Calculated properties

ThSi2-type ytterbium disilicide
functional: r2SCAN+rVV10
magnetization M: 0.00 Bohr magnetons per atom